Calculated properties

CH⁺ formation from gas-phase C2H (e⁻ + C2H → CH⁺ + C + 2e⁻) (parent molecule: ethynyl radical) was studied in PBE0-D3(BJ)//ωB97X-D3(BJ) (remark: not checked against measurements), where its reaction threshold energy from thermochemistry at 0 K equals 18.72 eV.
Within PBE0-D3(BJ)//ωB97X-D3(BJ), electron-impact ion-pair formation from gas-phase Pt(PF3) giving Pt⁺ + PF3⁻ (remark: not checked against measurements; includes a large, rough spin-orbit shift) is found to have a reaction threshold energy from thermochemistry at 0 K of 12.09 eV.
Within r2SCAN-D4//ωB97X-D3(BJ), the gas-phase ion-pair formation e⁻ + HfCl2(OMe) → HfCl2⁻ + OCH3⁺ (rearranged) + e⁻ (remark: not checked against measurements) is found to have a reaction threshold energy from thermochemistry at 0 K of 11.51 eV.
Within ωB97M-V//ωB97X-D3(BJ), the gas-phase dissociative ionization e⁻ + GaMe2(NHtBu) → GaMe(NHtBu)⁺ + CH3 + 2 e⁻ (remark: not checked against measurements) is found to have a reaction threshold energy from thermochemistry at 0 K of 9.08 eV.
the gas-phase dissociative electron attachment e⁻ + As(iPr)Cl2 → AsCl2 + iPr⁻ was studied in ωB97M-V//ωB97X-D3(BJ) (remark: not checked against measurements), where its reaction threshold energy from thermochemistry at 0 K equals 2.79 eV.
Within r2SCAN-D4//ωB97X-D3(BJ), the gas-phase reaction e + InH2(OH2) → H2O⁺ + InH2 + 2e (remark: not checked against measurements) is found to have a reaction threshold energy from thermochemistry at 0 K of 12.74 eV.
GaH⁻ formation from gaseous GaH(PH3) by electron-induced dipolar dissociation with loss of PH3⁺ was studied in PBE0-D3(BJ)//ωB97X-D3(BJ) (remark: not checked against measurements), where its reaction threshold energy from thermochemistry at 0 K equals 9.83 eV.
Within B2GP-PLYP-D3(BJ)//ωB97X-D3(BJ), the gas-phase dissociative ionization e⁻ + PH2(NHtBu) → PH(NHtBu) + H⁺ + 2 e⁻ (remark: not checked against measurements) is found to have a reaction threshold energy from thermochemistry at 0 K of 16.66 eV.
Within B2GP-PLYP-D3(BJ)//ωB97X-D3(BJ), the fragmentation of gaseous Co(CO)(NO)(PH3) into Co(CO)(PH3) and NO⁻ upon electron capture (remark: not checked against measurements; the double hybrid and the other functionals disagree; spin-contaminated) is found to have a reaction threshold energy from thermochemistry at 0 K of 0.71 eV.
Within PBE0-D3(BJ)//ωB97X-D3(BJ), the PbOF⁻ + F dissociation channel of electron attachment to an isolated PbOF2 molecule (remark: not checked against measurements) is found to have a reaction threshold energy from thermochemistry at 0 K of -0.58 eV.
Within ωB97M-V//ωB97X-D3(BJ), the electron-induced dipolar dissociation of gaseous FSO3H into OSFO2⁻ and H⁺ (parent molecule: fluorosulfonic acid) (remark: not checked against measurements) is found to have a reaction threshold energy from thermochemistry at 0 K of 12.93 eV.
Within B2GP-PLYP-D3(BJ)//ωB97X-D3(BJ), dissociative electron attachment to gas-phase WH2Cl2 yielding Cl⁻ and WH2Cl (remark: not checked against measurements) is found to have a reaction threshold energy from thermochemistry at 0 K of 1.01 eV.
Within ωB97M-V//ωB97X-D3(BJ), the gas-phase dissociative electron attachment e⁻ + ZnMe2(thf) → ZnMe(thf) + CH3⁻ (thf: tetrahydrofuran) (remark: not checked against measurements) is found to have a reaction threshold energy from thermochemistry at 0 K of 3.19 eV.
the gas-phase EI fragmentation pathway Si(O)HBr + e⁻ → SiHBr + O⁺ + 2e⁻ was studied in CCSD(T)//ωB97X-D3(BJ) (remark: not checked against measurements), where its reaction threshold energy from thermochemistry at 0 K equals 19.48 eV.
the gas-phase dissociative electron attachment e⁻ + Si(allyl)F3 → SiF3⁻ + allyl was studied in ωB97M-V//ωB97X-D3(BJ) (remark: not checked against measurements), where its reaction threshold energy from thermochemistry at 0 K equals 1.13 eV.
Within PBE0-D3(BJ)//ωB97X-D3(BJ), CF3CFC(O)CF3⁻ formation from gaseous C5F10O by electron-induced dipolar dissociation with loss of CF3⁺ (parent molecule: perfluoro(3-methyl-2-butanone)) (remark: not checked against measurements) is found to have a reaction threshold energy from thermochemistry at 0 K of 9.02 eV.
TaI2⁺ formation from gas-phase TaI3 (e⁻ + TaI3 → TaI2⁺ + I + 2e⁻) was studied in r2SCAN-D4//ωB97X-D3(BJ) (remark: not checked against measurements; includes a large, rough spin-orbit shift; a ground state's spin is unsure), where its reaction threshold energy from thermochemistry at 0 K equals 10.69 eV.
Within PBE0-D3(BJ)//ωB97X-D3(BJ), the gas-phase ion-pair formation e⁻ + c-C4H2F6 → C4HF6⁺ (SMILES FC1(F)[CH]C(F)(F)C1(F)F) (rearranged) + H⁻ + e⁻ (parent molecule: 1,1,2,2,3,3-hexafluorocyclobutane) (remark: not checked against measurements) is found to have a reaction threshold energy from thermochemistry at 0 K of 12.09 eV.
Within r2SCAN-D4//ωB97X-D3(BJ), the gas-phase ion-pair formation e⁻ + HfI(NMe2) → Hf(NMe2)⁺ + I⁻ + e⁻ (remark: not checked against measurements) is found to have a reaction threshold energy from thermochemistry at 0 K of 6.67 eV.
the gas-phase EI fragmentation pathway PbOCl2 + e⁻ → PbOCl + Cl⁺ + 2e⁻ was studied in r2SCAN-D4//ωB97X-D3(BJ) (remark: not checked against measurements), where its reaction threshold energy from thermochemistry at 0 K equals 14.71 eV.
Within B2GP-PLYP-D3(BJ)//ωB97X-D3(BJ), the gas-phase dissociative ionization e⁻ + Mo(MeCp)(CO)(NO) → Mo(MeCp)(CO) + NO⁺ + 2 e⁻ (remark: not checked against measurements; a ground state's spin is unsure; spin-contaminated) is found to have a reaction threshold energy from thermochemistry at 0 K of 13.27 eV.
the gas-phase EI fragmentation pathway ScOF + e⁻ → ScF + O⁺ + 2e⁻ was studied in CCSD(T)//ωB97X-D3(BJ) (remark: not checked against measurements), where its reaction threshold energy from thermochemistry at 0 K equals 20.16 eV.
the SiO⁺ + OH⁻ channel in the electron-impact ion-pair dissociation of gas-phase SiO(OH) was studied in r2SCAN-D4//ωB97X-D3(BJ) (remark: not checked against measurements), where its reaction threshold energy from thermochemistry at 0 K equals 12.56 eV.
the gas-phase dissociative ionization e⁻ + GeH(OMe)2 → GeH(OMe) + OCH3⁺ (rearranged) + 2 e⁻ was studied in CCSD(T)//ωB97X-D3(BJ) (remark: not checked against measurements), where its reaction threshold energy from thermochemistry at 0 K equals 9.32 eV.
Within CCSD(T)//ωB97X-D3(BJ), the neutral O loss channel in DEA to gaseous NOI leaving NI⁻ as a loosely bound complex (remark: not checked against measurements; a large triples correction) is found to have a reaction threshold energy from thermochemistry at 0 K of 3.95 eV.
Within ωB97M-V//ωB97X-D3(BJ), the gas-phase dissociative electron attachment e⁻ + RuCpMe(CO)2 → RuMe(CO)2⁻ + Cp (remark: not checked against measurements) is found to have a reaction threshold energy from thermochemistry at 0 K of 2.43 eV.
Within B2GP-PLYP-D3(BJ)//ωB97X-D3(BJ), the gas-phase dissociative ionization e⁻ + LaHCl2 → LaCl2 + H⁺ + 2 e⁻ (remark: not checked against measurements) is found to have a reaction threshold energy from thermochemistry at 0 K of 16.30 eV.
the gas-phase dissociative electron attachment e⁻ + SnMeBr → SnBr⁻ + CH3 was studied in PBE0-D3(BJ)//ωB97X-D3(BJ) (remark: not checked against measurements), where its reaction threshold energy from thermochemistry at 0 K equals 0.85 eV.
Within ωB97M-V//ωB97X-D3(BJ), the gas-phase EI fragmentation pathway GeCl(OH) + e⁻ → Ge(OH) + Cl⁺ + 2e⁻ (remark: not checked against measurements) is found to have a reaction threshold energy from thermochemistry at 0 K of 17.29 eV.
Within r2SCAN-D4//ωB97X-D3(BJ), the gas-phase dissociative electron attachment e⁻ + SnPhCl3 → SnPhCl2 + Cl⁻ (remark: not checked against measurements) is found to have a reaction threshold energy from thermochemistry at 0 K of 0.09 eV.
Within PBE0-D3(BJ)//ωB97X-D3(BJ), the gas-phase dissociative ionization e⁻ + RuCp2 → RuCp + Cp⁺ + 2 e⁻ (remark: not checked against measurements) is found to have a reaction threshold energy from thermochemistry at 0 K of 14.10 eV.
Within PBE0-D3(BJ)//ωB97X-D3(BJ), the gas-phase dissociative ionization e⁻ + InMe2(AsH3) → InMe(AsH3)⁺ + CH3 + 2 e⁻ (remark: not checked against measurements) is found to have a reaction threshold energy from thermochemistry at 0 K of 7.95 eV.